Calculated properties

Task: estimate the HSE06+D3(BJ) result for a near-interface V_Mo in a-HfO2/1L MoS2 (3.0 Å into the monolayer MoS2 from interface 1, at a site bonded to 6 S, Fermi level at the VBM of monolayer MoS2, against bcc Mo) (remark: one site in one model; includes a wider rearrangement of the stack; not converged with the cell's size; a hybrid's energy for a metal is a doubtful reference; not checked against measurements).
Answer: formation energy (charge +4) 4.09 eV and formation energy (charge +2) 5.01 eV

Q: What does LC-ωPBE-D3(BJ)/SMD//B3LYP-D4 give for the aqueous cleavage of the Si-O bond of Si(CH=CH2)(CH3)2-OSiH3 (a cluster model of a silylated oxide or low-k film) by water (helped by H3PO4) (associative pathway, 3 additional explicit waters, etchant concentration 1 mol/L) (remark: this method missed its lab check; in ωB97M-V/SMD it lies below a neighboring minimum, so is no barrier from that side)?
A: The Gibbs energy of the second transition state relative to the separated reactants (Si-O breaks and 2 H transfers, 25 °C) is 97.3 kJ/mol.

Q: What does r2SCAN ΔSCF give for an In atom (neighbours O at 1.99, 2.09, 2.12 and 2.49 Å; H at 1.77 Å; nearest metal Zn at 2.94 Å; 1.77 Å from the defect) at an O vacancy holding one H (charge +1; as H on metal; the missing O was bonded to 2 In and 2 Zn; nearest metals In at 1.8 Å, In at 2.1 Å, Zn at 2.4 Å, Zn at 2.7 Å and Zn at 2.9 Å) in amorphous InGaZnO_x (In/Ga/Zn molar ratio 5/1/6) (remark: not checked against measurements; a learned potential made the glass; includes a lasting rearrangement of the glass; without the cell's charged background, about 0.2 eV higher per unit of positive charge)?
A: The core-level In 3d binding-energy shift (relative to its element's mean in the defect-free film) is 0.14 eV.

Task: estimate the rev-vdW-DF2 result for AlI3(ads) on (Al,Co)-terminated CoAl(110) with CH2CHCH2(ads) already present at 3.3 nm⁻² (0.91 nm² surface supercell).
Answer: net Bader charge on the adsorbate -0.05 e, work function change on adsorption 1.08 eV and highest harmonic wavenumber of the adsorbate 320 cm-1